Computed values

With r2SCAN+rVV10, we obtain for a (0001)-oriented surface of Ru2BiO6 [P-31m] a surface energy γ of 0.85 J/m^2.

With r2SCAN+rVV10, we obtain for ZnCdCa3As2Se2 [R3m] a formation energy per atom of -1.44 eV per atom.

With HSE, we obtain for SnHf2O5 [P2_1/c] a formation energy per atom of -3.02 eV per atom.

With r2SCAN+U+rVV10, we obtain for a (0001)-oriented surface of Mo2NiO7 [P-3] a VBM depth below vacuum (semi-local functional) of 9.22 eV and a semilocal electron affinity χ = E_vac − E_C of 6.70 eV.